Simulation summary

Formula, Symmetry, System, experiment, Method, Remark, E_form [eV/atom]
W5Mo2, C2/m, -, -, DFT-PBEsol, -, 0.00
orthorhombic ScInO3, No. 33, -, -, SCAN, -, -2.84
In2Al2As2SbP, Pm, -, -, PET-MAD-S 1.6+D3(BJ) (machine-learned potential), -, -0.39
hexagonal HfGa, No. 187, -, -, DFT-PBEsol, doubtful: it includes the strain energy of another functional's geometry, -0.28
WC-type NbN, P-6m2, -, NbN (hexagonal): formation enthalpy -56.8 kcal/mol, DFT-r2SCAN, -, -1.33
monoclinic ordered Zr0.5Ti0.5Te2, No. 10, "nanosheet, number of layers: 1", -, DFT (LDA), doubtful: it includes the strain energy of another functional's geometry, -0.70
orthorhombic TiGaSb, No. 43, -, -, DFT-PBEsol, -, -0.41
RuNiGe2, P21, -, -, DFT-PBE, -, -0.27
monoclinic ordered Sn0.5Ge0.5Sb2Se4, No. 12, -, -, DFT (LDA), doubtful: it includes the strain energy of another functional's geometry, -0.24
tetragonal Mn2Fe2Ni7Pt5, No. 121, -, -, PET-OMat-S (machine-learned potential), -, -0.22
HfTiGe2, Amm2, -, -, AM05, doubtful: it includes the strain energy of another functional's geometry, -0.53
tetragonal Mo2Ga5, No. 127, -, -, PET-OMat-S (machine-learned potential), -, -0.09
NaPd2O3, R-3m, -, -, DFT-PBEsol, doubtful: it includes the strain energy of another functional's geometry, -0.78
SnSi4Ge11, Pm, -, -, DFT-r2SCAN, -, 0.04
tetragonal ordered BaHf0.5Zr0.5O3, No. 123, -, -, DFT-PBEsol, -, -3.44
trigonal AuPdSn2, No. 164, -, -, DFT-PBE, -, -0.35